Computed values

Hf6Al2N in Fm-3m, neutral C interstitial, 36-atom cell by r2SCAN-L -> average DOS within approximately ±0.4 eV of the Fermi level 0.686 states/eV per atom
La2VIr4Si3 in P-4m2, #115, neutral Ir_i defect, periodic cell with 30 atoms by r²SCAN -> average DOS within approximately ±0.4 eV of the Fermi level 0.516 states/eV per atom, highest spin moment of any atom 0.974 μ_B
Sr6PtBi2 in P-62m, #189, Hf_Sr defect (11-fold site), 1-in-18 replacement by rMS-RPBEl -> average DOS within approximately ±0.4 eV of the Fermi level 0.627 states/eV per atom
W3Si5C8 in Cm, neutral W vacancy (site 2 of 3), 32-atom cell by PBEsol (remark: doubtful: the average over energy may be far from the value at the Fermi level itself, and can even change the other way) -> average DOS within approximately ±0.4 eV of the Fermi level 0.201 states/eV per atom